{"formula": "Mn4Co3Ni", "sg": "I4/mmm", "case": "(100) surface, 4.0 Å film", "xc": "r2SCAN+rVV10", "mean density of states in a window of roughly ±0.2 eV centred on EF [states/eV per atom]": 0.580, "largest local spin magnetic moment μ_spin [μ_B]": 3.719}
{"formula": "YZr3", "sg": "P63/mmc", "case": "(0001) facet, 10.4 Å film", "xc": "GGA-PBEsol", "mean density of states in a window of roughly ±0.2 eV centred on EF [states/eV per atom]": 1.243}
{"formula": "AgCu2Al", "sg": "Pmmn", "case": "(100) facet, 12.9 Å film", "xc": "r2SCAN+SOC", "mean density of states in a window of roughly ±0.2 eV centred on EF [states/eV per atom]": 0.368}
{"formula": "Sc3RhNi2Sn3", "case": "(10-10)-oriented slab, about 13 Å thick (on the ordered crystal's own axes)", "xc": "optB88-vdW", "mean density of states in a window of roughly ±0.2 eV centred on EF [states/eV per atom]": 0.636}
{"formula": "Y4CN", "sg": "Imma", "case": "(110) facet, 10.0 Å film", "xc": "r2SCAN+rVV10+SOC", "mean density of states in a window of roughly ±0.2 eV centred on EF [states/eV per atom]": 0.740}
{"formula": "FeCo2Pt5Ni2", "sg": "P4/mmm", "xc": "HSE", "mean density of states in a window of roughly ±0.2 eV centred on EF [states/eV per atom]": 0.412, "degree of spin polarisation around EF [%]": -47.43, "largest local spin magnetic moment μ_spin [μ_B]": 3.453}
{"formula": "ScIrBi", "sg": "F-43m", "case": "(110) facet, 4.5 Å film", "xc": "LDA", "mean density of states in a window of roughly ±0.2 eV centred on EF [states/eV per atom]": 1.010}
{"formula": "Mn2Fe3Al4", "case": "(10-10)-oriented slab, about 14 Å thick (on the ordered crystal's own axes), with In for the outermost Al", "xc": "r²SCAN", "remark": "doubtful", "mean density of states in a window of roughly ±0.2 eV centred on EF [states/eV per atom]": 0.578, "degree of spin polarisation around EF [%]": -24.15, "largest local spin magnetic moment μ_spin [μ_B]": 3.692}